DFT results

GGA-PBEsol run on ordered In0.5Al0.5Te [R-3m, rhombohedral] finished: average DOS within approximately ±0.2 eV of the Fermi level = 0.298 states/eV per atom, mean Fermi speed = 6.897 10⁵ m/s, total energy with respect to the I4/mcm structure = 58.58 meV atom⁻¹
r²SCAN run on NbMo5W3 [Imm2, orthorhombic] finished: average DOS within approximately ±0.2 eV of the Fermi level = 0.439 states/eV per atom
r²SCAN run on TaV2 [Cmmm] finished: average DOS within approximately ±0.2 eV of the Fermi level = 1.506 states/eV per atom
MS-B86bl run on ReNi7 [P-6m2, hexagonal] finished: average DOS within approximately ±0.2 eV of the Fermi level = 1.377 states/eV per atom
SOGGA run on ordered Ag2In0.5Ga2.5 [Cm, monoclinic], on the lattice of Pd4InGa5 finished: average DOS within approximately ±0.2 eV of the Fermi level = 0.308 states/eV per atom
SCAN run on Cs2RbRhO6 [Fm-3m, cubic] (remark: doubtful: the average over energy may be far from the value at the Fermi level itself, and can even change the other way) finished: average DOS within approximately ±0.2 eV of the Fermi level = 1.290 states/eV per atom
GGA-PBEsol run on Nb4P5 [I4/m, tetragonal], -0.5% biaxial strain in the (001) plane finished: average DOS within approximately ±0.2 eV of the Fermi level = 0.554 states/eV per atom, strain energy = 1.192 meV atom⁻¹, avg. in-plane stress (+ = tension) = -1.864 GPa
GGA-PBEsol run on KSmSe2 [R-3m, rhombohedral], +2% uniaxial strain along [11-20] finished: average DOS within approximately ±0.2 eV of the Fermi level = 2.258 states/eV per atom, mean Fermi speed = 0.503 10⁵ m/s, electron spin polarization in an energy window around E_F = 99.97 %, largest single-site spin moment (m_max) = 5.207 μ_B, strain energy = 1.251 meV atom⁻¹, uniaxial stress σ (positive in tension) = 0.814 GPa
vdW-DF2 run on W2Ru5 [R-3m, rhombohedral], +2.4% biaxial strain in the (0001) plane finished: average DOS within approximately ±0.2 eV of the Fermi level = 1.174 states/eV per atom
r²SCAN run on Fe3Co4Mn3 [P3m1, trigonal], on the lattice of Fe3Co4Pd3 finished: average DOS within approximately ±0.2 eV of the Fermi level = 0.902 states/eV per atom, electron spin polarization in an energy window around E_F = -66.98 %, largest single-site spin moment (m_max) = 3.708 μ_B
vdW-DF-cx run on InB3N2As2 [Cm, monoclinic], at 3 GPa finished: average DOS within approximately ±0.2 eV of the Fermi level = 0.224 states/eV per atom
rev-vdW-DF2 run on V2PSe2 [R-3m] finished: average DOS within approximately ±0.2 eV of the Fermi level = 0.867 states/eV per atom
r²SCAN run on CrRu2MoN4 [P-3m1, trigonal] finished: average DOS within approximately ±0.2 eV of the Fermi level = 0.955 states/eV per atom
HSE run on MnNiCu5 [Cm] (remark: not the ground state) finished: average DOS within approximately ±0.2 eV of the Fermi level = 0.315 states/eV per atom, electron spin polarization in an energy window around E_F = -21.85 %, largest single-site spin moment (m_max) = 4.135 μ_B
r2SCAN+SOC run on Tl2LiMnH6 [P-3m1, trigonal], at 2 GPa finished: average DOS within approximately ±0.2 eV of the Fermi level = 0.146 states/eV per atom, largest single-site spin moment (m_max) = 2.035 μ_B, magnitude of the largest atomic orbital magnetic moment = 0.019 μ_B
GGA-PBEsol run on PdS [P63/mmc, hexagonal], -2% biaxial strain in the (0001) plane finished: average DOS within approximately ±0.2 eV of the Fermi level = 0.485 states/eV per atom, strain energy = 6.269 meV atom⁻¹, avg. in-plane stress (+ = tension) = -3.141 GPa
r2SCAN+D3(BJ) run on W2ReS4Se2 [Cm], at 2 GPa finished: average DOS within approximately ±0.2 eV of the Fermi level = 0.476 states/eV per atom
r²SCAN run on Mn3Ge [Pm-3m, cubic] finished: average DOS within approximately ±0.2 eV of the Fermi level = 0.631 states/eV per atom, mean Fermi speed = 2.930 10⁵ m/s, electron spin polarization in an energy window around E_F = -44.40 %, largest single-site spin moment (m_max) = 3.177 μ_B; vs experiment: Mn3Ge (D0_19, P63/mmc): ordered moment 2.4 μB (for Mn, 77 K, composition Mn3.4Ge)
r²SCAN run on HfWTi2Si4 [Pmm2, orthorhombic], at 12 GPa finished: average DOS within approximately ±0.2 eV of the Fermi level = 0.389 states/eV per atom
r²SCAN run on CsNaMgPb [Ama2, orthorhombic], +1.5% uniaxial strain along [001], other dimensions held (remark: doubtful: the average over energy may be far from the value at the Fermi level itself, and can even change the other way) finished: average DOS within approximately ±0.2 eV of the Fermi level = 0.309 states/eV per atom
PBEsol+D3(BJ) run on L12 TiPt3 [Pm-3m, cubic], -3% uniaxial strain along [110], other dimensions held (remark: doubtful) finished: average DOS within approximately ±0.2 eV of the Fermi level = 0.461 states/eV per atom, mean Fermi speed = 2.620 10⁵ m/s
HSE run on K2NiH4 [I4/mmm] finished: average DOS within approximately ±0.2 eV of the Fermi level = 0.102 states/eV per atom
rSCAN run on AlB2-type TiB2 [P6/mmm, hexagonal], +1.2% uniaxial strain along [11-20] finished: average DOS within approximately ±0.2 eV of the Fermi level = 0.131 states/eV per atom
GGA-PBEsol run on ZnSbAs [P3m1, trigonal], -1.5% biaxial strain in the (0001) plane finished: average DOS within approximately ±0.2 eV of the Fermi level = 0.360 states/eV per atom, mean Fermi speed = 9.805 10⁵ m/s, strain energy = 2.955 meV atom⁻¹, avg. in-plane stress (+ = tension) = -1.496 GPa
DFT-LDA run on Cr5Ru3 [Cmmm, orthorhombic] finished: average DOS within approximately ±0.2 eV of the Fermi level = 0.953 states/eV per atom, largest single-site spin moment (m_max) = 0.087 μ_B
N12 run on Y6C2N [C2/m, monoclinic] finished: average DOS within approximately ±0.2 eV of the Fermi level = 0.848 states/eV per atom
N12 run on Hf2CN [C2/m, monoclinic], at 4.5 GPa finished: average DOS within approximately ±0.2 eV of the Fermi level = 0.218 states/eV per atom
GGA-PBEsol run on Rh3P2 [P-4m2, tetragonal] finished: average DOS within approximately ±0.2 eV of the Fermi level = 0.500 states/eV per atom
vdW-DF-C09 run on Pd3TeSSe4 [P3m1, trigonal] finished: average DOS within approximately ±0.2 eV of the Fermi level = 0.442 states/eV per atom
r²SCAN run on TiNi5Cu2 [I4/mmm, tetragonal] (remark: doubtful: the average over energy may be far from the value at the Fermi level itself, and can even change the other way) finished: average DOS within approximately ±0.2 eV of the Fermi level = 0.686 states/eV per atom
r²SCAN run on Ba2Ca2ZnCu [Pm, monoclinic], on the lattice of Ba2Ca2ZnCd finished: average DOS within approximately ±0.2 eV of the Fermi level = 1.049 states/eV per atom
r²SCAN run on infinite-layer SrCuO2 finished: average DOS within approximately ±0.2 eV of the Fermi level = 0.174 states/eV per atom, mean Fermi speed = 6.909 10⁵ m/s